With HSE06 hybrid DFT, we obtain for C incorporated on the O sublattice adjacent to interstitial H in monoclinic hafnium oxide (space group P21/c) (remark: C_O–H_i(+7) may not be converged) a total magnetization for charge state q = +7 of 0 μB.